We ran r²SCAN + SOC on electrons in TiSr2O3F2 (space group P4/nmm) and found that its Seebeck coefficient at 600 K (doping 1e+18 per cm³) is -612 μV/K, its Seebeck coefficient at 600 K (doping 1e+19 per cm³) is -414 μV/K, its Seebeck coefficient at 600 K (doping 1e+20 per cm³) is -216 μV/K and its Seebeck coefficient at 600 K (doping 1e+21 per cm³) is -47 μV/K.